Calculated properties

According to LDA on r2SCAN+rVV10 geometries, the 180° domain wall parallel to (10-10) in Al0.333Ga0.667N (wurtzite, P6_3mc) (zigzag IDB*, single disorder realization, 216 sites) (remark: not checked against measurements) has a domain-wall energy of 323 mJ/m² and a mean energy barrier for one-step propagation of a planar domain wall of 550 mJ/m².
According to HSE06 on r2SCAN+rVV10 geometries, the 180° domain wall parallel to (10-10) in Al0.333Sc0.333Ga0.333N (wurtzite, P6_3mc) (zigzag IDB*, single disorder realization, 216 sites) (remark: not checked against measurements) has a domain-wall energy of 192 mJ/m² and a mean energy barrier for one-step propagation of a planar domain wall of 356 mJ/m².
At the r2SCAN+rVV10 level, the 180° domain wall parallel to (31-40) in BN (wurtzite, P6_3mc) (kinked IDB*, kink spacing 3½ cells, migrating by kink motion) (remark: not checked against measurements) shows a domain-wall energy of 921.2 mJ/m², a DW migration barrier (whole wall, one step) of 463.0 mJ/m², an electric field that suppresses the barrier to collective motion of the entire domain wall at 0 K of 61 MV/cm and a polarization change across the domain wall of 426.3 μC cm⁻².
According to HSE06 on r2SCAN+rVV10 geometries, the 180° domain wall on (100) in polar orthorhombic (Pca21) HfO2 (with the tetragonal pattern reversed and the polar layers in register, at -2% biaxial strain across the polar axis) (remark: not checked against measurements) has a domain-wall energy of 220.8 mJ/m² and an activation energy for concerted one-step motion of the full wall with oxygen crossing the cation plane of 45.8 mJ/m².
According to r2SCAN+rVV10, the (100) 180° domain wall in tetragonal PbTiO3 (-1% in-plane biaxial strain, polar axis out of plane) (remark: not checked against measurements) has a domain-wall energy of 279.1 mJ/m², a DW migration barrier (whole wall, one step) of 253.9 mJ/m², a polarization change across the domain wall of 212.5 μC cm⁻², an expansion perpendicular to the domain wall of 2 pm and a largest Bloch-like polar displacement in the wall of 0.01 Å.
At the LDA on r2SCAN+rVV10 geometries level, the 180-degree domain wall on (10-10) in R3c-phase LiTaO3 (X-type domain wall, biaxial strain -2% (⊥ c)) (remark: not checked against measurements; the cell's two walls differ) shows a domain-wall energy of 92.4 mJ/m² and a DW migration barrier (whole wall, one step) of 25.8 mJ/m².
According to r²SCAN, the 180° domain wall on (11-20) in wurtzite ZnO (the armchair inversion boundary, at +1% biaxial strain across the polar axis) (remark: not checked against measurements) has a domain-wall energy of 179.1 mJ/m², a DW migration barrier (whole wall, one step) of 114.9 mJ/m² and a polarization change across the domain wall of 160.7 μC cm⁻².
At the r2SCAN+rVV10 level, the 180° domain wall on (100) in polar orthorhombic (Pca21) Hf0.5Zr0.5O2 (with the tetragonal pattern kept and the polar layers shifted by half a cell, cations ordered in planes that alternate along c, at -2% biaxial strain across the polar axis) (remark: not checked against measurements) shows a domain-wall energy of 528.6 mJ/m², a wall-migration barrier for the entire wall advancing one step, each O staying in its own cation tetrahedron of 7.1 mJ/m², a threshold field Eth for barrierless rigid DW displacement at 0 K, O ions remaining in their cation tetrahedra of 0.67 MV/cm, a polarisation jump ΔP across the wall, oxygen not leaving its cation tetrahedron of 120.7 μC cm⁻² and an expansion perpendicular to the domain wall of -1 pm.
According to r²SCAN, the 180-degree domain wall on (11-20) in R3c-phase LiNbO3 (Y wall, +1% biaxial strain perpendicular to the polar axis) (remark: not checked against measurements) has a domain-wall energy of 167.3 mJ/m², a DW migration barrier (whole wall, one step) of 39.5 mJ/m² and a polarization change across the domain wall of 163.3 μC cm⁻².
At the r2SCAN+rVV10 level, the 180° domain wall parallel to (11-20) in Al0.917Mg0.042Hf0.042N (wurtzite, P6_3mc) (armchair 180° wall, one random site decoration, 240 sites) (remark: not checked against measurements) shows a domain-wall energy of 274 mJ/m² and a mean energy barrier for one-step propagation of a planar domain wall of 289 mJ/m².
At the PBEsol level, the 180° domain wall parallel to (10-10) in ZnS (wurtzite, P6_3mc) (m-plane IDB*, +4% basal-plane biaxial strain) (remark: not checked against measurements) shows a domain-wall energy of 108.6 mJ/m², a DW migration barrier (whole wall, one step) of 194.6 mJ/m² and a polarization change across the domain wall of 117.5 μC cm⁻².
According to LDA on r2SCAN+rVV10 geometries, the 180° domain wall on (010) in polar orthorhombic (Pca21) Hf0.250Zr0.750O2 (with the tetragonal pattern reversed and the polar layers in register, which is locally Pbca, one random arrangement of 168 sites) (remark: not checked against measurements) has a domain-wall energy of -29 mJ/m² and a mean barrier for the wall to move one step, held flat (with oxygen crossing the cation plane) of 234 mJ/m².
According to r2SCAN+rVV10, the 180° domain wall on (010) in polar orthorhombic (Pca21) Zr0.821Ti0.179O2 (with the tetragonal pattern reversed and the polar layers in register, which is locally Pbca, one random arrangement of 168 sites) (remark: not checked against measurements) has a domain-wall energy of 15 mJ/m² and a mean barrier for the wall to move one step, held flat (with oxygen crossing the cation plane) of 198 mJ/m².
At the LDA on r2SCAN+rVV10 geometries level, the 180° domain wall parallel to (11-20) in Al0.833Lu0.167N (wurtzite, P6_3mc) (armchair 180° wall, one random site decoration, 240 sites) (remark: not checked against measurements) shows a domain-wall energy of 267 mJ/m².
According to r2SCAN+rVV10, the 180° domain wall parallel to (10-10) in Al0.796Sc0.204N (wurtzite, P6_3mc) (zigzag IDB*, single disorder realization, 216 sites) (remark: not checked against measurements) has a domain-wall energy of 192 mJ/m².
According to r2SCAN+rVV10, an (010)-oriented 180° domain boundary in polar orthorhombic Zr0.750Ti0.250O2, space group Pca2_1 (tetragonal pattern in antiphase across the wall, in-register polar layers, local Pbca (space group 61) arrangement, 168-site random-alloy model, one configuration only) (remark: not checked against measurements) has a domain-wall energy of 35 mJ/m² and a mean barrier for the wall to move one step, held flat (with oxygen crossing the cation plane) of 214 mJ/m².